Computed values

crystal & symmetry & system & functional & remark & highest zone-center phonon [cm-1] \\
\hline
Cs$_4$CdAs$_2$ & R-3m, #166 & - & PET-OMAD-S+D3(BJ) (machine-learned potential) & without LO-TO splitting & 267 \\
CdFeIr2 & Fm-3m & - & PET-OMat-S (machine-learned potential) & without LO-TO splitting & 204 \\
SrZrTeO$_6$ & P312, #149 & - & N12 & without LO-TO splitting & 680 \\
CdZnSSe & R3m & on the lattice of MgZnSSe & PET-MAD-S 1.6 (machine-learned potential) & without LO-TO splitting & 323 \\
Na$_6$PNbS$_8$ & P-4m2, #115 & - & SevenNet-l3i5 (machine-learned potential) & without LO-TO splitting & 502 \\
ordered ZrS$_{1.5}$Se$_{0.5}$ & C2/m, #12 & - & PET-MAD-S 1.6+D3(BJ) (machine-learned potential) & without LO-TO splitting & 328 \\
Zr$_5$Pt$_4$Au & P4/mmm, #123 & - & PET-OMat-S (machine-learned potential) & without LO-TO splitting & 180 \\
ordered Cs$_{0.25}$K$_{0.25}$Na$_{0.5}$HgP & I4mm, #107 & - & PET-OMAD-S (machine-learned potential) & without LO-TO splitting & 243 \\
V$_2$RhPt & Cmmm, #65 & - & MACE-MPA-0 (machine-learned potential) & without LO-TO splitting & 232 \\
Rh$_5$Ni$_4$ & C2/m, #12 & - & PET-OMat-S (machine-learned potential) & without LO-TO splitting & 240 \\
La$_3$Hg$_2$Sn$_4$ & C2/m, #12 & - & PET-OMAD-S (machine-learned potential) & without LO-TO splitting & 161 \\
fluorite-type AmO$_2$ & - & +2.25% (001) biaxial strain & DFT (r2SCAN) & without LO-TO splitting & 457 \\
NaCdCO$_3$F & P-6m2, #187 & - & SevenNet-0+D3(BJ) (machine-learned potential) & without LO-TO splitting & 1409 \\
CoNi$_2$Ga & P4/mmm, #123 & -1% (001) biaxial strain & hybrid DFT (HSE06) & without LO-TO splitting & 274 \\
FeIr4Mg3 & P4/mmm & - & MACE-MPA-0 (machine-learned potential) & without LO-TO splitting & 350 \\
C$_6$H$_3$F$_3$ & C2/c, #15 & P = 1.5 GPa & rVV10 & without LO-TO splitting & 3182 \\
Y4TiN5 & I4/m & - & PET-MAD-S 1.6 (machine-learned potential) & without LO-TO splitting & 522 \\
Mo$_2$Co$_2$Al & Immm, #71 & - & DFT-PBEsol & without LO-TO splitting & 462 \\
Sc$_3$As$_2$S & P-3m1, #164 & - & PET-MAD-S 1.6 (machine-learned potential) & without LO-TO splitting & 285 \\
Mn$_3$CoGa$_4$ & P4/mmm, #123 & - & MACE-MPA-0 (machine-learned potential) & without LO-TO splitting & 214 \\
C$_2$H$_6$Zn & P2$_1$/c, #14 & P = 8 GPa & r²SCAN+D3(BJ) & without LO-TO splitting & 3197 \\
V$_4$MnIr$_5$ & P4/mmm, #123 & - & MACE-MPA-0 (machine-learned potential) & without LO-TO splitting & 274 \\
CsAgCdS$_2$ & P2/c, #13 & - & PET-OMAD-S (machine-learned potential) & without LO-TO splitting & 328 \\
MgHgZnS3 & Imm2 & - & SevenNet-l3i5+D3(BJ) (machine-learned potential) & without LO-TO splitting & 362 \\